Computed values

Task: estimate the r2SCAN+SOC result for Ti4InSnC2 [P-6m2] (remark: doubtful: it includes the strain energy of another functional's geometry).
Answer: ΔH$_f$ -0.84 eV per atom

Task: estimate the r²SCAN result for Sc$_2$RuGeSi [C2/m].
Answer: ΔH$_f$ -0.96 eV per atom

Task: estimate the SevenNet-0 (machine-learned potential) result for Ba2In2AsP [Pmn21].
Answer: ΔH$_f$ -0.82 eV per atom

Q: What does PBEsol give for Nb$_4$RhPt$_3$ [P4/mmm]?
A: The ΔH$_f$ is -0.61 eV per atom.

Task: estimate the r2SCAN+SOC result for MgBeCd4Zn2Te8 [Cm] (remark: doubtful: it includes the strain energy of another functional's geometry).
Answer: ΔH$_f$ -0.57 eV per atom

Q: What does MACE-MPA-0 (machine-learned potential) give for Nb$_3$CN$_2$ [P2$_1$]?
A: The ΔH$_f$ is -0.85 eV per atom.

Task: estimate the LDA result for Ga$_2$SiGeO$_6$ [P31m] (remark: doubtful: it includes the strain energy of another functional's geometry).
Answer: ΔH$_f$ -2.16 eV per atom

Q: What does r²SCAN give for TaNb$_2$Mo$_2$Si$_{10}$ [Fmmm]?
A: The ΔH$_f$ is -0.42 eV per atom.

Task: estimate the SevenNet-l3i5 (machine-learned potential) result for Zr$_5$GaSn$_2$ [I4/mcm].
Answer: ΔH$_f$ -0.58 eV per atom

Q: What does r²SCAN give for Nb$_4$W$_2$Co$_8$CuAg [Fmmm]?
A: The ΔH$_f$ is 0.20 eV per atom.

Q: What does r²SCAN give for TaIrSi [Pnma]?
A: The ΔH$_f$ is -0.88 eV per atom.

Task: estimate the r²SCAN result for Sc$_2$PtSn [P2$_1$/m].
Answer: ΔH$_f$ -1.06 eV per atom